DFT results

With LAK on r²SCAN geometries, we obtain for an O atom (bonded to 2 Ga and 1 Zn; 3.68 Å from the defect) at an O vacancy holding two H (charge +2; as one H on metal and a hydroxyl; the missing O was bonded to 2 Ga and 1 Zn; nearest metals Ga at 1.6 Å, Zn at 2.7 Å, Ga at 2.8 Å, Ga at 2.8 Å and Ga at 3.1 Å) in a-InGaZnO (In:Ga:Zn = 1:2:1) (remark: such values missed their lab check; a learned potential made the glass) a ¹⁷O quadrupole coupling constant (C_Q) of 4.73 MHz.
With LAK on r²SCAN geometries, we obtain for an O atom (bonded to 1 In, 1 Ga and 1 Zn; 3.07 Å from the defect) at an O vacancy holding one H (charge +1; as H on metal; the missing O was bonded to 2 In and 1 Ga; nearest metals In at 1.9 Å, In at 2.1 Å, Ga at 2.8 Å, Zn at 3.3 Å and Ga at 3.4 Å) in a-InGaZnO (In:Ga:Zn = 1:3:2) (remark: such values missed their lab check; a learned potential made the glass) a ¹⁷O quadrupole coupling constant (C_Q) of -3.86 MHz.